Computed values

AlInO₃ (R3c, rhombohedral), (112̄0) face, 10.3 Å film / r²SCAN / IP: 6.82 eV